Simulation summary

Crystal & Case & Theory & Remark & Result \\
\hline
pristine GaN(10$\bar{1}$0) & ordered monolayer of the carboxylic acid C3H6O2 (R-COOH → RCOO* + H*, R = ethyl, H* on a surface anion), grafting density 2.43 molecules/nm², 2 per simulation cell & optB88-vdW on rev-vdW-DF2 geometries & not checked against measurements & monolayer formation energy per molecule from the uncoated substrate and the vapor (negative values favorable) -3.71 eV \\
bare AlN(10-10) & ordered monolayer of the alcohol C8H18O (R-OH → RO* + H*, R = octyl, H* on a surface anion), 4.32 molecules per nm², 2 per cell & r2SCAN+rVV10 on rev-vdW-DF2 geometries & not checked against measurements & monolayer formation energy per molecule from the uncoated substrate and the vapor (negative values favorable) -3.91 eV \\
bare tetragonal SrTiO3(001), TiO2-ended & ordered monolayer of the phosphonic acid C10H6F17O3P (R-PO(OH)2 → RPO3H* + H*, R = 1H,1H,2H,2H-perfluorodecyl, H* on a surface anion), grafting density 3.3 molecules/nm², 1 per simulation cell & optB88-vdW on rev-vdW-DF2 geometries & not checked against measurements & monolayer formation energy per molecule from the uncoated substrate and the vapor (negative values favorable) -4.34 eV \\
bare Rh(111) & ordered monolayer of the alkyne C8H6 (R-C≡CH → RCC* + ½ H2, R = phenyl), 3.22 molecules per nm², 1 per cell & BEEF-vdW on rev-vdW-DF2 geometries & not checked against measurements & monolayer formation energy per molecule from the uncoated substrate and the vapor (negative values favorable) -1.76 eV; substrate work function before coating 5.37 eV \\
adsorbate-free Cu(111) surface & ordered monolayer of the alcohol C10H5F17O (R-OH → RO* + ½ H2, R = 1H,1H,2H,2H-perfluorodecyl), grafting density 3.04 molecules/nm², 1 per simulation cell & rev-vdW-DF2 & not checked against measurements & monolayer formation energy per molecule from the uncoated substrate and the vapor (negative values favorable) -0.88 eV; SAM formation energy per area vs the unfunctionalized surface and gas-phase precursor (favorable when negative) -2.7 eV/nm²; substrate work function before coating 5.06 eV \\
adsorbate-free Al(111) surface & ordered monolayer of the amine C18H39N (R-NH2 → RNH2*, R = octadecyl), grafting density 3.63 molecules/nm², 1 per simulation cell & r2SCAN+rVV10 on rev-vdW-DF2 geometries & not checked against measurements; a thicker slab binds a little more weakly & monolayer formation energy per molecule from the uncoated substrate and the vapor (negative values favorable) -2.17 eV \\
adsorbate-free Ta(110) surface & ordered monolayer of C6H6O (R-OH → RO* + ½ H2, R = phenyl), grafting density 4.35 molecules/nm², 2 per simulation cell & rev-vdW-DF2 & not checked against measurements; a ring has leant over, and binds through its carbons & monolayer formation energy per molecule from the uncoated substrate and the vapor (negative values favorable) -2.72 eV; SAM formation energy per area vs the unfunctionalized surface and gas-phase precursor (favorable when negative) -11.8 eV/nm² \\
adsorbate-free Ni(111) surface & ordered monolayer of the phosphonic acid C2H7O3P (R-PO(OH)2 → RPO3H* + ½ H2, R = ethyl), grafting density 3.21 molecules/nm², 1 per simulation cell & optB88-vdW on rev-vdW-DF2 geometries & not checked against measurements & monolayer formation energy per molecule from the uncoated substrate and the vapor (negative values favorable) -1.74 eV \\
adsorbate-free Ag(111) surface & ordered monolayer of the phosphonic acid C4H11O3P (R-PO(OH)2 → RPO3* + H2, R = butyl), grafting density 3.97 molecules/nm², 2 per simulation cell & rev-vdW-DF2 & not checked against measurements & monolayer formation energy per molecule from the uncoated substrate and the vapor (negative values favorable) 0.04 eV; SAM formation energy per area vs the unfunctionalized surface and gas-phase precursor (favorable when negative) 0.2 eV/nm²; substrate work function before coating 4.80 eV \\
uncoated rutile-phase SnO$_{2}$(110) & ordered monolayer of the carboxylic acid C12H25NO2 (R-COOH → RCOO* + H*, R = 11-aminoundecyl, H* on a surface anion), grafting density 2.33 molecules/nm², 1 per simulation cell & BEEF-vdW on rev-vdW-DF2 geometries & not checked against measurements; sensitive to the slab's thickness & monolayer formation energy per molecule from the uncoated substrate and the vapor (negative values favorable) -2.98 eV \\
adsorbate-free Ir(111) surface & ordered monolayer of the phosphonic acid C6H6F9O3P (R-PO(OH)2 → RPO3H* + ½ H2, R = 1H,1H,2H,2H-perfluorohexyl), grafting density 2.62 molecules/nm², 1 per simulation cell & r2SCAN+rVV10 on rev-vdW-DF2 geometries & not checked against measurements; a thicker slab probably binds a little more strongly & monolayer formation energy per molecule from the uncoated substrate and the vapor (negative values favorable) -1.82 eV \\